First-principles data

According to hybrid DFT (HSE06), Y3CdAl3Ge2 (P-62m) has a formation energy of -0.62 eV/atom.
At the PET-OMAD-S (machine-learned potential) level, hexagonal HfB2 shows a formation energy of -1.05 eV/atom. In experiments on it, the formation enthalpy is -336.6 kJ/mol (hexagonal, 298 K).
At the r2SCAN+rVV10 level, BaCaAu4Si4 (Cmmm) (remark: doubtful: it includes the strain energy of another functional's geometry) shows a formation energy of -0.49 eV/atom.
At the rev-vdW-DF2 level, trigonal W2S3Se (No. 156) shows a formation energy of -0.87 eV/atom.
According to r2SCAN-L, ScZr3 (P4/mmm) (remark: doubtful: it includes the strain energy of another functional's geometry) has a formation energy of 0.04 eV/atom.
At the DFT (r2SCAN) level, orthorhombic Zr3NbCN3 (No. 38) shows a formation energy of -1.57 eV/atom.
At the DFT (PBEsol) level, cubic Zr6InZn (No. 200) shows a formation energy of -0.21 eV/atom.
At the PET-OMAD-S+D3(BJ) (machine-learned potential) level, rhombohedral NaN3 (initialized in the R-3m phase) shows a formation energy of -0.25 eV/atom. Experiment gives NaN3 (R-3m) a formation enthalpy of 21.3 kJ/mol, or 0.0552 eV/atom (298 K).
According to r2SCAN+D4, tetragonal MgHg4Se5 (No. 82) (remark: doubtful: it includes the strain energy of another functional's geometry) has a formation energy of -0.47 eV/atom.
According to BEEF-vdW, tetragonal Sc2Au2CdCu (No. 139) has a formation energy of -0.48 eV/atom.
At the hybrid DFT (HSE06) level, TaNb2V2N5 (P3m1) (remark: doubtful: it includes the strain energy of another functional's geometry) shows a formation energy of -1.23 eV/atom.
At the PET-OMAD-S (machine-learned potential) level, tetragonal YIrAl4Si2 (No. 123) shows a formation energy of -0.58 eV/atom.